First-principles data

According to PET-OMat-S (machine-learned potential), Cs2SnH6 in Fm-3m (remark: without LO-TO splitting) has a top zone-centre optical mode of 1504 cm^-1.

At the GGA-PBEsol level, RhMo in P4/mmm (remark: without LO-TO splitting) shows a top zone-centre optical mode of 192 cm^-1.

At the r²SCAN level, WTi6O12 in R-3 (remark: without LO-TO splitting) shows a top zone-centre optical mode of 607 cm^-1.

According to GGA-PBEsol, TlLi3 in Fm-3m (remark: without LO-TO splitting) has a top zone-centre optical mode of 349 cm^-1.

At the r²SCAN level, AuCs2As in Cmcm (at p = 6 GPa) (remark: without LO-TO splitting) shows a top zone-centre optical mode of 233 cm^-1.

According to GGA-PBEsol, NbGaO4 in I-4 (uniaxial strain ε = +1% along [110]) (remark: without LO-TO splitting) has a top zone-centre optical mode of 1011 cm^-1.

According to BEEF-vdW, Ru2CaP2 in I4/mmm (remark: without LO-TO splitting) has a top zone-centre optical mode of 362 cm^-1.

According to PET-OMAD-S (machine-learned potential), NiIrW2 in P4/mmm (remark: without LO-TO splitting) has a top zone-centre optical mode of 222 cm^-1.

At the HSE level, FrPtF6 in R-3m (+2% biaxial strain in the (0001) plane) (remark: doubtful: the cell isn't fully relaxed; without LO-TO splitting) shows a top zone-centre optical mode of 646 cm^-1.

According to GGA-PBEsol, TaCr2 in Fd-3m (+1.5% biaxial strain in the (111) plane) (remark: without LO-TO splitting) has a top zone-centre optical mode of 410 cm^-1.

According to PET-OMAD-S (machine-learned potential), ZnRhMg in I4mm (remark: without LO-TO splitting) has a top zone-centre optical mode of 297 cm^-1.

According to GGA-PBEsol, post-perovskite SnCaO3 (remark: without LO-TO splitting) has a top zone-centre optical mode of 667 cm^-1.

According to r²SCAN, GaCuW2 in Pmmm (remark: without LO-TO splitting) has a top zone-centre optical mode of 242 cm^-1.

At the GGA-PBEsol level, GaNaGeO4 in I-4 (remark: without LO-TO splitting) shows a top zone-centre optical mode of 814 cm^-1.

At the r²SCAN level, Sn4MgSe5 in R-3m (+0.5% (0001) biaxial strain) (remark: without LO-TO splitting) shows a top zone-centre optical mode of 229 cm^-1.

At the r²SCAN level, ordered LaW2Si0.5Ge1.5C in I4mm (uniaxial strain ε = -0.8% along [110]) (remark: without LO-TO splitting) shows a top zone-centre optical mode of 759 cm^-1.

According to GGA-PBEsol, SnAu4Ag in F-43m (remark: without LO-TO splitting) has a top zone-centre optical mode of 227 cm^-1.

At the GGA-PBEsol level, ordered Sn0.25Ge0.75S0.5Se0.5 in R3m (-1.5% (0001) biaxial strain) (remark: without LO-TO splitting) shows a top zone-centre optical mode of 255 cm^-1.

According to GGA-PBEsol, Ta2Zr2C3Si in Imm2 (remark: without LO-TO splitting) has a top zone-centre optical mode of 656 cm^-1.

According to GGA-PBEsol, InRuSc2 in P4/mmm (at p = 3 GPa) (remark: without LO-TO splitting) has a top zone-centre optical mode of 305 cm^-1.

According to GGA-PBEsol, Cr4MnCaSe8 in F-43m (uniaxial strain ε = -0.5% along [111]) (remark: without LO-TO splitting) has a top zone-centre optical mode of 288 cm^-1.

According to PET-OMat-S (machine-learned potential), CuPdMg4 in I422 (remark: without LO-TO splitting) has a top zone-centre optical mode of 262 cm^-1.

According to GGA-PBEsol, PtZrSi in Pnma (remark: without LO-TO splitting) has a top zone-centre optical mode of 388 cm^-1.

According to GGA-PBEsol, BaIn2Ga2 in I4/mmm (+1.2% biaxial strain in the (110) plane) (remark: without LO-TO splitting) has a top zone-centre optical mode of 205 cm^-1.

At the r²SCAN level, TlNiCoMn in F-43m (lattice parameters set to MnCoNiSn values) (remark: without LO-TO splitting) shows a top zone-centre optical mode of 234 cm^-1.

According to HSE, Pt2Mo-type VNi2 in Immm (+1% uniaxial strain along [001]) (remark: without LO-TO splitting) has a top zone-centre optical mode of 281 cm^-1.

According to HSE, Cd3LiTlO4 in Cm (remark: without LO-TO splitting) has a top zone-centre optical mode of 533 cm^-1.

At the r²SCAN level, PdNa2H6 in Fm-3m (uniaxial strain ε = +2% along [001]) (remark: without LO-TO splitting) shows a top zone-centre optical mode of 2003 cm^-1.

At the r²SCAN level, Ba2SbBr in R-3m (remark: without LO-TO splitting) shows a top zone-centre optical mode of 114 cm^-1.

According to GGA-PBEsol, HfPtAgCu in I-4m2 (remark: without LO-TO splitting) has a top zone-centre optical mode of 176 cm^-1.

At the GGA-PBEsol level, NiTiGe in Pnma (uniaxial strain ε = +2% along [010]) (remark: without LO-TO splitting) shows a top zone-centre optical mode of 311 cm^-1.

At the GGA-PBEsol level, GaB2P3 in P3m1 (at p = 16 GPa) (remark: without LO-TO splitting) shows a top zone-centre optical mode of 810 cm^-1.